HSE06+BSE gives Be3Zn3S5Se (space group P3m1) (+1% isotropic strain within the (0001) plane) a refractive index at 589 nm with excitons of 2.510. r2SCAN meta-GGA predicts that Sr2ZrTiN4 (space group P4mm) has a volume of 15.7 Å³/atom. r2SCAN meta-GGA predicts that B2PAs (space group P-4m2) (under an applied pressure of 8 GPa) has a lowest optical phonon at the zone centre (negative if imaginary) of 260.2 cm⁻¹, a mean electronic relative permittivity of 9.010 and a long-wavelength refractive index (mean over directions) of 3.002. HSE06 hybrid DFT predicts that ordered SrTe0.25Se0.75 (space group R-3m) (at the lattice parameters of Ba4TeSe3) has a calculated band gap of 2.67 eV.